Computed values

β-Si3N4 (P63/m), interstitial Ti, charge +1, spin 3/2, about S6 symmetry, nucleus: N with 3 Si at 1.73 to 1.74 Å, 3.28 Å from the atom with the most spin, mean of 6 alike; HSE; ¹⁴N Fermi contact hyperfine constant 1.73 MHz; dipolar hyperfine coupling T of ¹⁴N (A∥ = A_iso + 2T) 0.33 MHz; e²Qq/h (¹⁴N) -2.32 MHz; η 0.11; site spin magnetisation (Voronoi-cell integration) 0.027 electrons; Ns↑ − Ns↓ in the atom's PAW sphere 0.002 electrons